Simulation summary

Calculations on Mn dissolved in MoP (P-6m2) (rich limits set by the pure elements or spontaneous vacancies, ignoring other compounds) with PBEsol on r2SCAN geometries (remark: the same calculation in r2SCAN missed its lab check; this route is in doubt) yield an equilibrium activation energy of diffusion by P vacancies, from its most stable site (Mo-rich) of 4.50 eV and an equilibrium activation energy of diffusion by P vacancies, from its most stable site (P-rich) of 9.08 eV.